DFT results

crystal	symmetry	system	theory	remark	on-site force constant of Pb along the softest direction [eV/Å²]	middle eigenvalue of the on-site force-constant matrix of Pb [eV/Å²]	Pb self-force constant along the stiffest principal axis [eV/Å²]
rhombohedral zinc indium gallium oxide ZnInGaO₄	R3m	point defect Pb_Ga, ordered model, charge +1	hybrid DFT (HSE06)	its small supercell probably lowers the symmetry	26.1	26.1	31.0